Calculated properties

| crystal | symmetry | system | theory | formation energy [eV] |
|---|---|---|---|---|
| Zn2SSe | P-4m2 | neutral Zn interstitial, 32-atom cell, from the pure elements | GGA-PBE | 3.09 |
| silicon(IV) oxide | Fddd | neutral Si vacancy defect, Si-rich limit, 36-atom supercell | PET-OMat-S+D3(BJ) (machine-learned potential) | 15.95 |